alpha-PbO [P4/nmm], sheet, 2 layers
functional: HSE06@PBE
CBM depth below vacuum: 2.03 eV

Sb2SeTe2 [R3m], sheet, 1 layer
functional: r2SCAN+D3(BJ)
remark: doubtful
ionization energy: 5.02 eV

ordered AlSe<sub>0.5</sub>S<sub>0.5</sub> [R3m], two-dimensional (2D) nanosheet, number of layers: 1
functional: PBE+D3(BJ)
remark: doubtful
ionization energy: 6.01 eV

LaYNb<sub>2</sub>O<sub>8</sub> [C2]
functional: MACE-MPA-0 (machine-learned potential)
θ<sub>D</sub> from the mean sound velocity: 410.8 K